Computed values

rubidium strontium chloride (RbSrCl3) (Pnma, orthorhombic) by DFT (PBEsol) => volume 32.5 Å³/atom